DFT results

HgGeI2 [R3m] | r²SCAN+rVV10 | electron density of states mass: 0.33 m_e | effective density of conduction states at 300 K: 4.7e+18 per cm³ | distance to the next conduction band: 0.37 eV | hole mass: 0.84 m_e | hole density of states mass: 1.5 m_e | effective density of valence states at 300 K: 4.7e+19 per cm³
Hf2MoGa [P4/mmm] | r²SCAN | mean Bader basin volume (Hf): 15.3 Å³ | mean Bader basin volume (Mo): 21.6 Å³ | mean Bader basin volume (Ga): 20.8 Å³